| formula | symmetry | method | remark | formation energy referenced to the P4/mmm phases of Pb4STe3 and Pb4SSe3 [meV atom⁻¹] |
|---|---|---|---|---|
| Pb4STe2Se | I4/mmm | MACE-MPA-0 (machine-learned potential) | doubtful: the cell and its end members may not have kept one structure | 8.667 |
| Pb4STeSe2 | P4/mmm | LDA | doubtful: it includes the strain energy of another functional's geometry | 11.7 |
| Pb8S2TeSe5 | I4/mmm | PBEsol | - | 7.430 |